Computed values

- cobalt metal (space group P6₃/mmc), cleavage through a sheet of Ca on Co sites in the (0001) plane, 4.78 Ca per nm² or 1 per 4 primitive cells of the plane, neutral cell, cut between atomic planes 1.98 Å apart, with Ca on the relaxed surface after cleaving: GGA-PBEsol QTAIM atomic charge q(Ca) 1.18 e, d_min(Ca-Co) 2.862 angstrom, height h_Ca above the highest host surface atom 1.47 angstrom, μ(Ca) 0.08 μB
- the reaction RuOF4* → RuF4* + O* on Ru(0001) precovered with 23.6 B per nm², 1.02 nm² cell: optB88-vdW//rev-vdW-DF2 (remark: the same calculation in rev-vdW-DF2 missed its lab check on clean surfaces' barriers; the layer has a lower arrangement that the search missed; the surface itself rearranges; the layer rearranges into a higher form than its reference, and a lower one may exist; the search may have missed a lower arrangement of the layer; it binds differently on the clean surface; further bonds break past the saddle) E_TS(covered) − E_TS(clean), both relative to the gas phase -0.03 eV
- net deposition reaction W(C₆H₆)₂ (g) + 2⁄3 Si₃H₈ (g) -> WSi₂ (s) + 2 C₆H₆ (g) + 8⁄3 H₂ (g): CCSD(T) with measured sublimation enthalpies and rev-vdW-DF2's formation energy of the solid enthalpy of reaction at 298 K -3.94 eV
- gaseous IrOF4, name: tetrafluorooxoiridium: G0W0@ωB97X-D3(BJ)//ωB97X-D3(BJ) (remark: not checked against measurements) ionization energy of occupied level 19, counted from the highest, degenerate levels grouped 36.1 eV, ionization energy of occupied level 20, counted from the highest, degenerate levels grouped 38.0 eV